Crystal & Symmetry & System & expt. & Method & Remark & Result \\
\hline
MgZr₂N₃ & Immm & - & - & r2SCAN+rVV10 & - & bulk elastic modulus 229 GPa \\
Cs₂Rb₂Ag₂In₅GaTe₁₂ & C2/c & - & - & r2SCAN & - & modulus of elasticity in shear 8 GPa; Young's modulus 21 GPa \\
CuGe₂P₃ & Cc & - & CuGe2P3 (phase not stated): density = 4.318 g/cm³ & r2SCAN & - & density ρ 4.37 g/cm3; ΔE vs. competing phases -37 meV/atom; cohesive energy Ec 3.78 eV per atom \\
NbWO₄F₂ & P4/mmm & - & - & optB86b-vdW & - & net magnetization 0.00 Bohr magnetons per atom \\
Li₃MgHf₈Zr₄N₁₆ & I4/mmm & - & - & r2SCAN & - & density ρ 9.52 g/cm3; ΔE vs. competing phases 29 meV/atom; cohesive energy Ec 6.69 eV per atom; DOS at the Fermi level 0.12 per eV per atom \\
PdAsP & Cc & - & - & r2SCAN & - & density ρ 6.38 g/cm3; ΔE vs. competing phases 28 meV/atom; cohesive energy Ec 3.84 eV per atom \\
RaNiO₃ & P6₃/mmc & temperature: 300 & - & Boltzmann equation in r2SCAN & - & Tr(κL)/3 at room temperature from DFT (r2SCAN) and the Boltzmann transport equation 21.84 W/mK; lattice thermal conductivity along the least conductive direction at room temperature (r2SCAN) 3.37 W/mK; lattice thermal conductivity anisotropy κ_max/κ_min at room temperature (r2SCAN) 17.4; mode-averaged phonon linewidth normalized by frequency at room temperature with the r2SCAN meta-GGA 1.2 %; coherence fraction κC/(κP + κC) at room temperature from r2SCAN BTE calculations 0.81 % \\
CuPd3O4 & Pnnm & - & - & r2SCAN+rVV10 & - & net magnetization 0.00 Bohr magnetons per atom \\
Zr₆CoSn₂ & P-62m & - & - & r2SCAN & - & volume 21.4 Å^3/atom \\
(0001) Li₅Cu₂Ge₂ surface & P-3m1 & - & - & r2SCAN & - & surface energy 0.43 J m-2 \\
Cu₂MoO₄ & P2/c & temperature: 900, bands: hse06, carriers: holes, doping: 19 & - & strained cells' stresses (r2SCAN+U) & - & longitudinal elastic modulus (AMSET input) 106 GPa \\
GdYO₂Te & I4mm & gap: HSE06, wavelength: 193, period: 100, width: 30, height: 150 & - & an index that was given by hand & with an index that was given by hand & 193 nm extinction ratio as a wire-grid polarizer 46.2 dB; wire-grid transmittance T at λ = 193 nm 28 %; thin-film refractive index (n) at λ = 193 nm 2.19; extinction coefficient k of the film at 193 nm 1.22 \\